DFT results

## Sn$_{4}$Ag$_{4}$CaBa$_{3}$ in C2, No. 5
BLYP results
remark: doubtful: it includes the strain energy of another functional's geometry
energy of mixing ΔE$_{mix}$ (reference states: BaAgSn and CaAgSn, both in space group Imm2): 11.69 meV/atom